Computed values

Compound & Symmetry & Case & Functional & Remark & Result \\
\hline
L21 FeCo2Ge & - & substitutional Pt on the Ge site, 25% Pt-doped & LDA & - & N(E) within ~0.4 eV of E_F 0.759 states/eV per atom; spin polarization ratio near the Fermi energy -43.40 %; M_tot per cell 21.59 μ_B; maximum site-projected spin moment 2.932 μ_B \\
LTO lanthanum cuprate & - & - & HSE12 & - & N(E) within ~0.4 eV of E_F 0.098 states/eV per atom \\
Sc3MnS6 & R3 & La substituting for Sc (site 1 of 3), 1 in 9 & HSE & - & N(E) within ~0.4 eV of E_F 0.156 states/eV per atom; spin polarization ratio near the Fermi energy 98.40 %; M_tot per cell 12 μ_B; maximum site-projected spin moment 4.515 μ_B \\
NbW5Mo2 & I4/mmm & substitutional Ti on the Nb site, 1 out of 4 & r²SCAN & - & N(E) within ~0.4 eV of E_F 0.415 states/eV per atom \\
Nb6RuIn & Pm-3 & neutral vacant Ru site, 32-atom host supercell & GGA-PBEsol & - & N(E) within ~0.4 eV of E_F 0.916 states/eV per atom \\
Sc2SbBi & P63/mmc & P substituting for Sb, 12.5% P & r²SCAN & - & N(E) within ~0.4 eV of E_F 0.226 states/eV per atom \\
BaSrTiNbO6 & F-43m & - & r²SCAN & doubtful: the k-mesh, or the interpolation on it, may be too coarse & N(E) within ~0.4 eV of E_F 0.197 states/eV per atom \\
Ta2MoMn & P4/mmm & substitutional Zr on the Ta site, 1 out of 16 & r2SCAN+SOC & - & N(E) within ~0.4 eV of E_F 0.626 states/eV per atom \\
ZrTiFe2 & P4/mmm & neutral vacant Zr site, 32-atom host supercell & HSE & doubtful: the average over energy may be far from the value at the Fermi level itself, and can even change the other way & N(E) within ~0.4 eV of E_F 0.261 states/eV per atom \\
CaInGe & P6_3/mmc & - & LDA & - & N(E) within ~0.4 eV of E_F 0.209 states/eV per atom \\
Pt7Cu & Fm-3m & Ge substituting for Cu, 1 in 4 & HSE & - & N(E) within ~0.4 eV of E_F 0.841 states/eV per atom \\
Sc10Ge4N3 & I4/mmm & - & HSE & - & N(E) within ~0.4 eV of E_F 0.493 states/eV per atom \\
Ta2Ru3Pd3 & Pmmm & - & GGA-PBEsol & - & N(E) within ~0.4 eV of E_F 0.723 states/eV per atom \\
V2Au3 & P4/nmm & substitutional In on the Au site (site 2 of 3), 1 out of 24 & GGA-PBEsol & not the ground state; doubtful: the cells may be in different spin or electronic states, so their differences needn't come from the stated change & N(E) within ~0.4 eV of E_F 0.902 states/eV per atom; spin polarization ratio near the Fermi energy 30.59 %; M_tot per cell 8.233 μ_B; maximum site-projected spin moment 1.788 μ_B \\
Mg2SeS5 & C2/c & - & HSE & - & N(E) within ~0.4 eV of E_F 0.228 states/eV per atom \\
trinickel boride & P1 & - & HSE & - & N(E) within ~0.4 eV of E_F 0.451 states/eV per atom \\
Ir3S8 & R-3 & Se substituting for S (4-fold site), 1 in 24 & HSE & doubtful: the cells may differ in a second way, such as a distortion that only some of them made, so their differences needn't come from the stated change & N(E) within ~0.4 eV of E_F 0.115 states/eV per atom \\
Y7Au2Te2 & Imm2 & substitutional Ag on the Au site, 1 out of 6 & BLYP & - & N(E) within ~0.4 eV of E_F 1.010 states/eV per atom \\
CaZn2GaAl & I-4m2 & substitutional Cd on the Zn site, 1 out of 10 & r²SCAN & - & N(E) within ~0.4 eV of E_F 0.326 states/eV per atom \\
Hf2Co12P7 & P-6 & - & GGA-PBEsol & - & N(E) within ~0.4 eV of E_F 0.745 states/eV per atom; spin polarization ratio near the Fermi energy -14.79 %; maximum site-projected spin moment 0.625 μ_B \\
AgAl7 & R-3m & substitutional In on the Al site (site 1 of 4), 1 out of 28 & GGA-PBEsol & - & N(E) within ~0.4 eV of E_F 0.364 states/eV per atom \\
La4Pd4ZnSn3 & Pm & - & rev-vdW-DF2 & - & N(E) within ~0.4 eV of E_F 0.618 states/eV per atom \\
Nb10Ga6C & P-31m & substitutional vanadium on the Nb site (site 1 of 3), 1 out of 30 & HISS & - & N(E) within ~0.4 eV of E_F 0.412 states/eV per atom \\
ScPd2AgGa2 & P-3m1 & neutral Pd on the Ag site, 36-atom host supercell & GGA-PBEsol & - & N(E) within ~0.4 eV of E_F 0.446 states/eV per atom \\